DFT results

crystal & case & method & remark & smallest-magnitude principal value of the ⁹¹Zr hyperfine tensor [MHz] & A(⁹¹Zr) principal value (middle in magnitude) [MHz] & ⁹¹Zr hyperfine interaction tensor eigenvalue of greatest magnitude [MHz] \\
\hline
baddeleyite (O$_{2}$Zr) & complex of a carbon-on-oxygen substitution and a calcium-on-zirconium substitution (C$_{O}$–Ca$_{Zr}$), charge -1, spin 1/2, on the O site with 3 Zr at a mean 2.09 Å, about C1 symmetry, nucleus: Zr with 6 O at 2.05 to 2.31 Å and 1 C at 2.25 Å, 2.25 Å from the atom with the most spin & HSE06 & the isotropic part is numerically unsure by about 3 MHz; the isotropic part lacks core polarization & 7.97 & 12.5 & 13.2 \\